Simulation summary

Formula, System, Method, Remark, Thermodynamic threshold (T = 0 K) [eV]
the gas-phase dissociative electron attachment e⁻ + ZnCpEt → ZnCp + C2H5⁻, -, ωB97M-V//ωB97X-D3(BJ), not checked against measurements, 3.07
loss of H⁻ from HfHCl2 on gas-phase electron attachment to leave neutral HfCl2, -, PBE0-D3(BJ)//ωB97X-D3(BJ), not checked against measurements, 2.43
gas-phase Nb(OH)2⁺ production via e⁻ + Nb(OH)3 → Nb(OH)2⁺ + OH + 2e⁻, -, ωB97M-V//ωB97X-D3(BJ), not checked against measurements; a ground state's spin is unsure, 11.52
the gas-phase dissociative ionization e⁻ + W(O)H2 → W(O)H⁺ + H + 2 e⁻, -, CCSD(T)//ωB97X-D3(BJ), not checked against measurements; some of this molecule's thresholds have a large triples correction, 11.12
O atom elimination from WO2S upon gas-phase electron capture to leave the WOS⁻ anion, -, CCSD(T)//ωB97X-D3(BJ), not checked against measurements; a large triples correction, 4.17
gas-phase dissociative ionization e⁻ + Zr(OtBu)3 → Zr(OtBu)2⁺ + OtBu + 2 e⁻, -, ωB97M-V//ωB97X-D3(BJ), not checked against measurements, 10.77
the gas-phase dissociative ionization e⁻ + SnMeI2 → SnI2⁺ (rearranged) + CH3 + 2 e⁻, -, ωB97M-V//ωB97X-D3(BJ), not checked against measurements, 9.88
the gas-phase dissociative ionization e⁻ + SiF3O → SiOF2 + F⁺ + 2 e⁻, -, B2GP-PLYP-D3(BJ)//ωB97X-D3(BJ), not checked against measurements, 21.50
gas-phase dissociative electron attachment e⁻ + ZrCl2(OtBu) → ZrCl2 + OtBu⁻, -, r2SCAN-D4//ωB97X-D3(BJ), not checked against measurements, 3.54
loss of O⁻ from ReO3Br on gas-phase electron attachment to leave neutral ReO2Br, -, CCSD(T)//ωB97X-D3(BJ), not checked against measurements; some of this molecule's thresholds have a large triples correction, 4.53
electron-impact ion-pair formation from gas-phase GeFI2 giving GeFI⁺ and I⁻, -, CCSD(T)//ωB97X-D3(BJ), not checked against measurements, 7.21
the gas-phase dissociative ionization e⁻ + NiO2 → NiO + O⁺ + 2 e⁻, -, ωB97M-V//ωB97X-D3(BJ), "not checked against measurements; unsure, as CCSD(T) disagrees; a ground state's spin is unsure", 16.79
gas-phase dissociative ionization e⁻ + BiMe2 → BiMe⁺ + CH3 + 2 e⁻, -, ωB97M-V//ωB97X-D3(BJ), not checked against measurements, 9.22
gas-phase dipolar dissociation e⁻ + TiS → Ti⁺ + S⁻ + e⁻, -, PBE0-D3(BJ)//ωB97X-D3(BJ), not checked against measurements, 9.25
gas-phase dissociative ionization e⁻ + W(iPr)F5 → W(iPr)F4⁺ + F + 2 e⁻, -, B2GP-PLYP-D3(BJ)//ωB97X-D3(BJ), not checked against measurements, 12.26
gas-phase electron-impact dissociative ionization CF3OCHF2 + e⁻ → CHF2O⁺ (rearranged) + CF3 + 2e⁻, parent molecule: difluoromethyl trifluoromethyl ether, B2GP-PLYP-D3(BJ)//ωB97X-D3(BJ), this method's mean absolute error is over its lab check's limit, 11.70
dissociative electron capture by CF3CH2CH3 in the gas phase giving CF3 + C2H5⁻, "parent molecule: 1,1,1-trifluoropropane", r2SCAN-D4//ωB97X-D3(BJ), not checked against measurements, 4.37
electron-impact ion-pair formation from gas-phase InCl3(AsH3) producing InCl3⁻ and AsH3⁺, -, ωB97M-V//ωB97X-D3(BJ), not checked against measurements, 7.85
loss of F⁻ from SiHF3 on gas-phase electron attachment to leave neutral SiHF2, -, CCSD(T)//ωB97X-D3(BJ), not checked against measurements, 3.72
gas-phase dissociative electron attachment e⁻ + SiCl3(OSiMe3) → SiCl2(OSiMe3)⁻ + Cl, -, PBE0-D3(BJ)//ωB97X-D3(BJ), not checked against measurements, 2.32
the gas-phase dissociative electron attachment e⁻ + CF3OH → CF3⁻ + OH, parent molecule: trifluoromethanol, r2SCAN-D4//ωB97X-D3(BJ), not checked against measurements, 3.11
gas-phase dissociative ionization e⁻ + GeMe3(OH) → GeMe3⁺ + OH + 2 e⁻, -, CCSD(T)//ωB97X-D3(BJ), not checked against measurements, 10.97
the gas-phase dissociative electron attachment e⁻ + Si(NH2)(OMe)3 → Si(NH2)(OMe)2⁻ + OCH3, -, r2SCAN-D4//ωB97X-D3(BJ), not checked against measurements, 3.91
EI fragmentation Al(NCO)2 + e⁻ → [NCO]⁺ + Al(NCO) + 2e⁻ (gas phase), -, PBE0-D3(BJ)//ωB97X-D3(BJ), not checked against measurements, 15.04